Computed values

compound & symmetry & theory & result \\
\hline
monoclinic Sr2Ca4P3At3 & C2/m, No. 12 & r2SCAN & density 4.478 g/cm³; mean NN distance 3.039 Å; length of lattice vector a 7.643 Å; b-axis lattice constant 13.23 Å; cell parameter along the c axis 8.187 Å; cell angle beta (conventional cell) 108.6 degrees \\
tetragonal BeZn2CdSe4 & P-42m, No. 111 & r2SCAN & density 5.211 g/cm³; mean NN distance 2.368 Å; length of lattice vector a 5.687 Å; cell parameter along the c axis 5.597 Å; average distance from Zn to its 4 nearest neighbors 2.467 Å; average distance from Cd to its 4 nearest neighbors 2.604 Å \\
L12 AlCu3 & Pm-3m & r2SCAN & density 7.476 g/cm³; mean NN distance 2.576 Å; length of lattice vector a 3.643 Å; mean bond length between the Al site and its 12 nearest neighbours 2.576 Å \\
hexagonal W4GaC2As & P-6m2, No. 187 & r2SCAN & density 14.03 g/cm³; mean NN distance 2.273 Å; length of lattice vector a 3.146 Å; cell parameter along the c axis 12.48 Å; mean bond length between the W site and its 3 nearest neighbours 2.129 Å \\
monoclinic ZnHfS2O & Cc, No. 9 & r2SCAN & density 6.177 g/cm³; mean NN distance 2.148 Å; length of lattice vector a 10.14 Å; b-axis lattice constant 6.278 Å; cell parameter along the c axis 7.258 Å; cell angle beta (conventional cell) 131.1 degrees \\
tetragonal In4PAs2Sb & P-42m, No. 111 & r2SCAN & density 5.383 g/cm³; mean NN distance 2.637 Å; length of lattice vector a 6.174 Å; cell parameter along the c axis 6.165 Å; mean bond length between the In site and its 4 nearest neighbours 2.674 Å \\
orthorhombic NbWRuC3 & Amm2, No. 38 & r2SCAN & density 10.91 g/cm³; mean NN distance 2.188 Å; length of lattice vector a 2.831 Å; b-axis lattice constant 2.920 Å; cell parameter along the c axis 15.24 Å; mean bond length between the Ru site and its 6 nearest neighbours 2.186 Å \\
Pb5S4Se & R3m & r2SCAN & density 6.984 g/cm³; mean NN distance 2.730 Å; length of lattice vector a 5.068 Å; cell parameter along the c axis 39.86 Å; mean bond length between the Pb site and its 4 nearest neighbours 2.878 Å \\
monoclinic Sn2S3Te & Pm, No. 6 & r²SCAN+D3(BJ) & density 4.918 g/cm³; mean NN distance 2.629 Å; length of lattice vector a 6.514 Å; b-axis lattice constant 3.772 Å; cell parameter along the c axis 6.683 Å; cell angle beta (conventional cell) 108.5 degrees \\
K2SnCd2Te4 & C2/m & r2SCAN & density 4.869 g/cm³; mean NN distance 3.037 Å; length of lattice vector a 17.09 Å; b-axis lattice constant 4.611 Å; cell parameter along the c axis 8.584 Å; cell angle beta (conventional cell) 110.0 degrees \\
cubic TiNb & Fd-3m, No. 227 & r2SCAN & density 6.667 g/cm³; mean NN distance 2.835 Å; length of lattice vector a 6.546 Å; mean bond length between the Ti site and its 8 nearest neighbours 2.835 Å \\
Sr6Ca2N4Se & R3m & HSE06 & density 3.543 g/cm³; mean NN distance 2.567 Å; length of lattice vector a 7.766 Å; cell parameter along the c axis 19.95 Å; average distance from Ca to its 3 nearest neighbors 2.468 Å; average distance from Sr to its 3 nearest neighbors 2.644 Å \\
hexagonal Sc2GaC & P63/mmc, No. 194 & r2SCAN & density 4.131 g/cm³; mean NN distance 2.474 Å; length of lattice vector a 3.296 Å; cell parameter along the c axis 14.67 Å; mean bond length between the Sc site and its 3 nearest neighbours 2.270 Å \\
tetragonal Sr2MgBN3 & P4/mmm, No. 123 & HSE06 & density 3.780 g/cm³; mean NN distance 1.996 Å; length of lattice vector a 3.489 Å; cell parameter along the c axis 9.107 Å; mean bond length between the Mg site and its 6 nearest neighbours 2.717 Å \\
tetragonal CaAuHg3 & I4mm, No. 107 & r2SCAN & density 11.22 g/cm³; mean NN distance 2.883 Å; length of lattice vector a 4.285 Å; cell parameter along the c axis 13.52 Å; mean distance between the Hg site and its first-shell neighbors 2.976 Å \\
tetragonal YCuP2 & I-4m2, No. 119 & r2SCAN & density 5.069 g/cm³; mean NN distance 2.429 Å; length of lattice vector a 3.873 Å; cell parameter along the c axis 9.363 Å; mean bond length between the Cu site and its 4 nearest neighbours 2.291 Å \\